## ruthenium oxide (RuO₂) (P4₂/mnm), neutral Ru vacancy defect, Ru chemical potential set to that of the pure element
r2SCAN results
remark: not checked against measurements; run without spin, though r2SCAN would give the crystal moments
defect formation enthalpy ΔH_f: 3.8 eV

## titanium aluminum nitride (Ti₂AlN) (P6₃/mmc), neutral N vacancy defect, N chemical potential set to that of the pure element
r2SCAN results
remark: not checked against measurements
defect formation enthalpy ΔH_f: 5.0 eV

## zirconium boride (ZrB₂) (P6/mmm), neutral Zr vacancy defect, Zr chemical potential set to that of the pure element
PBEsol on rescaled r2SCAN geometries results
remark: not checked against measurements
defect formation enthalpy ΔH_f: 5.7 eV

## tantalum nitride (TaN) (P6̄2m), neutral N vacancy defect, N chemical potential set to that of the pure element
RPBE on rescaled r2SCAN geometries results
remark: not checked against measurements
defect formation enthalpy ΔH_f: 2.9 eV

## Rh (Fm-3m), neutral Rh vacancy
r2SCAN results
remark: not checked against measurements
defect formation enthalpy ΔH_f: 1.8 eV
lab value: Rh (Fm-3m): vacancy formation energy = 1.9 eV (from non-linear high-temperature specific heat, modulation calorimetry)

## vanadium nitride (VN) (P6̄m2), neutral vanadium vacancy defect, V chemical potential set to that of the pure element
r2SCAN+rVV10 on rescaled r2SCAN geometries results
remark: not checked against measurements
defect formation enthalpy ΔH_f: 4.8 eV

## WSi2 (I4/mmm), neutral Si vacancy, removed Si referred to the pure element
r2SCAN+rVV10 on rescaled r2SCAN geometries results
remark: not checked against measurements; vacancy energies converge slowly with the cell's size in this crystal
defect formation enthalpy ΔH_f: 2.1 eV

## Ru (P6₃/mmc), neutral lattice vacancy
r2SCAN+rVV10 on rescaled r2SCAN geometries results
remark: not checked against measurements
defect formation enthalpy ΔH_f: 3.0 eV

## Al3Sc (Pm-3m), neutral Sc vacancy, removed Sc referred to the pure element
r2SCAN results
remark: not checked against measurements
defect formation enthalpy ΔH_f: 2.5 eV

## ruthenium silicide (RuSi) (Pm3̄m), neutral Si vacancy defect, Si chemical potential set to that of the pure element
PBEsol on rescaled r2SCAN geometries results
remark: not checked against measurements
defect formation enthalpy ΔH_f: 0.9 eV

## vanadium carbide (VC) (Fm3̄m), neutral C vacancy defect, C chemical potential set to that of the pure element
RPBE on rescaled r2SCAN geometries results
remark: not checked against measurements; run without spin, though r2SCAN would give the crystal moments
defect formation enthalpy ΔH_f: -0.8 eV